Task: estimate the r2SCAN result for a Ga atom (bonded to 5 O; to 4 O without the defect; 2.53 Å from the defect) at interstitial H (charge +1; as a hydroxyl; nearest metals Ga at 2.5 Å, Zn at 2.5 Å, Zn at 2.7 Å, Ga at 2.7 Å and Ga at 2.8 Å) in amorphous InGaZnO4 (remark: not checked against measurements; a learned potential made the glass; includes a lasting rearrangement of the glass; without the cell's charged background, about 0.2 eV higher per unit of positive charge; with the core hole its sign may differ).
Answer: initial-state Ga 1s binding-energy shift (relative to its element's mean in the defect-free film) 0.15 eV and initial-state Ga 1s binding-energy shift (relative to the same atom without the defect) 0.26 eV